First-principles data

Ir(CH₂CHCH₂)₂* → Ir(CH₂CHCH₂)(CH₂CHCH)* + H* on Ir(111) by harmonic transition-state theory on r2SCAN+rVV10//rev-vdW-DF2 (remark: the same calculation in rev-vdW-DF2 missed its lab check on barriers) -> log10 of the forward rate constant in s⁻¹ (200 °C) 10.3, log10 of the forward rate constant in s⁻¹ (300 °C) 10.7, log10 of the forward rate constant in s⁻¹ (400 °C) 11.0, log10 of the backward rate constant in s⁻¹ (300 °C, per site at unit coverages) 5.7
the reaction Rh(chd)* → Rh(cyclo[CH2CHCHCHCHCH])* + H* on Rh(100), chd: 1,3-cyclohexadiene by harmonic transition-state theory on rev-vdW-DF2 (remark: this method missed its lab check on barriers) -> log10 of the forward rate constant in s⁻¹ (200 °C) 5.9, log10 of the forward rate constant in s⁻¹ (300 °C) 7.1, log10 of the forward rate constant in s⁻¹ (400 °C) 8.0
the reaction Ru(cymene)(tmm)* → Ru(cyclo[C(CH(CH3)2)CHCHC(CH2)CHCH])(tmm)* + H* on Ru(0001) precovered with 7.5 O per nm², 1.59 nm² cell, cymene: p-cymene, tmm: trimethylenemethane by harmonic transition-state theory on optB88-vdW//rev-vdW-DF2 (remark: the same calculation in rev-vdW-DF2 missed its lab check on clean surfaces' barriers; the barrier may be too high, as the path starts above the reactants' lowest state; may be too fast, as any rise to the separated fragments isn't counted) -> log10 of the forward rate constant in s⁻¹ (200 °C) 3.4, log10 of the forward rate constant in s⁻¹ (300 °C) 4.9, log10 of the forward rate constant in s⁻¹ (400 °C) 6.0